Simulation summary

compound; symmetry; case; method; remark; surface formation energy [J/m2]
tetragonal Pb2ZrTiO6; I4mm, no. 107; (110) facet; r2SCAN meta-GGA; -; 0.9
orthorhombic YCuAu2; Pmmn, no. 59; (010) facet; r²SCAN+rVV10; -; 1.3
monoclinic CaMnNbN3; Cc, no. 9; (010) facet; r2SCAN meta-GGA; -; 1.4
FeBe2; Fd-3m; (210) surface; r2SCAN meta-GGA; -; 3.0
CuAl2-type Fe2B; -; (110) facet; r2SCAN meta-GGA; -; 3.0
NaCl-type CrTe; -; (210) facet; r2SCAN meta-GGA; -; 0.5
L12 Ni3Ge; Pm-3m; (111) surface; r2SCAN meta-GGA; -; 1.8
Hf2VRu3; P-3m1; (10-10) surface; r2SCAN meta-GGA; -; 2.6
rhombohedral BC3N; R3m, no. 160; (10-11) facet; r2SCAN meta-GGA; may be polar; 4.5
hexagonal TaFe6P4; P-6m2, no. 187; (20-21) facet; r2SCAN meta-GGA; -; 1.5
tetragonal YZr2NbFe8; P-4m2, no. 115; (101) facet; r²SCAN+rVV10; -; 2.5
tetragonal In2Ge2Te; I41/amd, no. 141; (116) facet; r²SCAN+rVV10; -; 0.7
Tb2CdGe2; P4/mbm; (301) surface; r2SCAN meta-GGA; -; 1.2
monoclinic SrMn3O4; Cc, no. 9; (100) facet; r²SCAN+U; -; 0.8
Th4AgAs3; Pm-3m; (310) surface; r²SCAN+rVV10; -; 1.4
tetragonal VMn4H5; I4/m, no. 87; (310) facet; r2SCAN meta-GGA; -; 1.2